Calculated properties

LAK on r²SCAN geometries gives an O vacancy (charge +1; the missing O was bonded to 1 In and 3 Zn; nearest metals Zn at 1.9 Å, Zn at 2.0 Å, In at 2.2 Å, Zn at 2.4 Å and Ga at 3.4 Å) in a-InGaZnO4 (remark: not checked against measurements; a learned potential made the glass; it may ionize in a larger cell; this form is never the stable one in HSE06) an rms EPR linewidth ΔB_rms (whole pattern, In, Ga and H hyperfine structure) of 492.4 mT, an rms width of the whole ESR spectrum from In, Ga and H hyperfine coupling with the dominant nucleus omitted of 27.9 mT and a spin PR (fraction of the ~170-atom supercell) of 0.046.